First-principles data

| Compound | Symmetry | Case | Functional | Result |
|---|---|---|---|---|
| VAu5As | P4/mmm | on the lattice of VPd5As | PBEsol | ⟨d_NN⟩ 2.573 angstrom; mean first-shell distance ⟨R⟩ for the Au site 2.733 angstrom |
| BaBi2HfO6 | R3 | lattice fixed to that of SrBi2HfO6 | HSE06 | ⟨d_NN⟩ 2.177 angstrom; mean distance between the barium site and the 6 closest atoms 2.669 angstrom |